1. Si(111), with one H on each top Si atom, then modified (added HCl: 5.2 per nm²), recoil ejection of SiCl3 from the surface, kick along the outward normal to the group SiCl3 as a whole, which has 1 Si-Si bond to the surface and whose Si lies 1.72 Å below the highest atom, 1.15 nm² cell at 0 K: HSE06 on r2SCAN geometries (remark: the same calculation in r2SCAN missed its lab check on differences between elements' cohesive energies) energy required to fully detach neutral SiCl3 without re-optimisation of either fragment 3.05 eV